Calculated properties

Task: estimate the r²SCAN result for the (100) face of half-Heusler MnIrSb (F-43m, cubic) (terminated by MnSb over Ir).
Answer: work function 4.2 eV

Task: estimate the r²SCAN result for the (0001) face of intermetallic YbRhSn (P-62m, hexagonal) (terminated by Rh2Sn3 over Yb3Rh).
Answer: work function 4.5 eV

Q: What does r²SCAN give for the (001) face of tetragonal Ruddlesden–Popper La-4310 (terminated by LaO over NiO2, LaO, NiO2, La and O)?
A: The work function is 3.1 eV.

Task: estimate the r²SCAN result for the (001) face of intermetallic Hf3Mn2Ga6 (Pmmn, orthorhombic) (terminated by Ga over Ga and 4 Mn).
Answer: work function 4.5 eV

Q: What does r²SCAN give for the (001) face of CuInTiS4 (copper indium titanium sulfide) (Imma, orthorhombic) (terminated by a half layer of Cu over Ti2S4)?
A: The work function is 5.0 eV.

Task: estimate the r²SCAN result for the (110) surface of C15 ZrMo2 (Fd-3m) (ending in ZrMo over Mo).
Answer: work function 3.8 eV

Task: estimate the r²SCAN result for the (111) face of cubic BaVO3 (terminated by V over BaO3).
Answer: work function 2.7 eV

Task: estimate the r²SCAN result for the (011) face of LaRh5Si2 (lanthanum rhodium silicide) (Immm, orthorhombic) (terminated by Rh over Si).
Answer: work function 4.6 eV

Q: What does r²SCAN give for the (110) surface of NdOs4B4 (P42/n) (ending in Nd over B, Os and B)?
A: The work function is 2.3 eV.

Q: What does r²SCAN give for the (010) face of TbPt2Si (terbium platinum silicide) (Pnma, orthorhombic) (terminated by a half layer of Pt over Pt)?
A: The work function is 4.5 eV.

Task: estimate the r²SCAN result for the (0001) surface of MoNiP (P-62m) (ending in Mo3P over Ni3P2).
Answer: work function 4.5 eV

Q: What does r²SCAN give for the (110) face of TmRh3B (thulium rhodium boride) (Pm-3m, cubic) (terminated by 2 Rh over TmRhB)?
A: The work function is 4.2 eV.

Task: estimate the r²SCAN result for the (10-12) face of intermetallic SrHgPb (P63mc, hexagonal) (terminated by Hg over Pb and 2 Sr).
Answer: work function 3.3 eV

Q: What does r²SCAN give for the (001) surface of HfRh4Zn2Si (P4/mmm) (ending in half a plane of ZnSi over 2 Rh)?
A: The work function is 4.4 eV.

Q: What does r²SCAN give for the (111) face of intermetallic CaPt4Au (F-43m, cubic) (terminated by 3 Pt over Au)?
A: The work function is 5.5 eV.

Q: What does r²SCAN give for the (100) surface of L12 YPd3 (Pm-3m) (ending in YPd over 2 Pd)?
A: The work function is 3.7 eV.